Computed values

Experiment gives TiO2 (phase not stated) a formation enthalpy of -218 kcal/mol (291 K, crystalline). titanium(IV) oxide (TiO₂) [Pnma, orthorhombic] was studied in DFT-PBE, where its formation energy equals -3.03 eV per atom.
Hf₂TiCN₂ [I4/mmm, tetragonal] was studied in r2SCAN+SOC (remark: doubtful: it includes the strain energy of another functional's geometry), where its formation energy equals -1.67 eV per atom.
BaPbCaWO₆ [I4̄, tetragonal] was studied in r2SCAN+rVV10, where its formation energy equals -2.67 eV per atom.
Within PET-OMat-S (machine-learned potential), Zr2Ti2VN5 [Immm] (remark: not the ground state) is found to have a formation energy of -1.58 eV per atom.
CaMgO4 [P21/c] was studied in DFT-PBEsol, where its formation energy equals -1.91 eV per atom.
Within DFT (LDA), sulvanite Cu3VS4 [P-43m] (remark: doubtful: it includes the strain energy of another functional's geometry) is found to have a formation energy of -0.70 eV per atom.
Within DFT-PBE, B20 RuGe is found to have a formation energy of -0.27 eV per atom.
K₄NaCuSb₂ [R3̄m, rhombohedral] was studied in DFT-PBEsol, where its formation energy equals -0.30 eV per atom.
GaAl2N3 [R3] was studied in DFT (LDA) (remark: doubtful: it includes the strain energy of another functional's geometry), where its formation energy equals -1.58 eV per atom.
CsKAgBiI₅Br [Imm2, orthorhombic] was studied in DFT-PBEsol, where its formation energy equals -1.02 eV per atom.
Na₄MgTe₂Br₂ [I4/mmm, tetragonal] was studied in DFT-PBE, where its formation energy equals -1.10 eV per atom.
In experiments on TiSi2 (Fddd), the formation enthalpy is -42.9 kcal/mol (orthorhombic). Within DFT (LDA), C54 titanium disilicide is found to have a formation energy of -0.67 eV per atom.
Fe₂Cu₄PtNi [Amm2, orthorhombic] was studied in DFT-r2SCAN, where its formation energy equals -0.01 eV per atom.
Within PET-OMAD-S (machine-learned potential), CuPt-ordered In₀.₅Ga₀.₅Sb is found to have a formation energy of -0.08 eV per atom.
Measurements on LaOCl (P4/nmm) find a formation enthalpy of -1011 kJ/mol. tetragonal lanthanum oxide chloride [P4/nmm, tetragonal] was studied in MACE-MPA-0 (machine-learned potential), where its formation energy equals -3.33 eV per atom.
Within DFT-PBE, TaTi5C4Si2 [P3m1] (remark: doubtful: it includes the strain energy of another functional's geometry) is found to have a formation energy of -0.84 eV per atom.